DFT results

PBE predicts that intermetallic Cs₂Pt₂Sn (space group Immm) has a total magnetic moment per atom of 0.00 Bohr magnetons per atom.
VASP (PBEsol with hybrid band edges) predicts that SnSe, doped with 10^19.7 cm⁻³ Na, grown at 700 °C with anion share 0.9 has a log10 of the hole concentration in cm⁻³ of 19.82, a common logarithm of the compensating charge per cubic centimetre of 15.99, a base-10 logarithm of the equilibrium solubility in cm⁻³ of 20.41 and a chemical-potential supersaturation of -0.293 eV.
r2SCAN gives rock-salt NNp a mean atomic volume of 15.3 Å3/atom.
r2SCAN predicts that Li₂CeP₂ (lithium cerium phosphide) (space group P3̄m1) has a mean atomic volume of 19.9 Å3/atom.